formula & symmetry & method & bulk modulus [GPa] \\
\hline
SbAlO3 & R3m & DFT-r2SCAN & 118 \\